clean GaAs(110), S atom (in SH; bonded to H, and to Ga of the surface) of the adsorbed product of the step H2S → SH* + H* (H2S dissociates at a bond to H), areal coverage of 0.74 per square nanometer by PBEsol ΔSCF on r2SCAN+rVV10 geometries (remark: not checked against measurements; the product may have lower forms) => sulfur 2p3/2 core-electron binding energy shift (ΔCEBE) from S bonded to 2 H in gaseous H2S -3.82 eV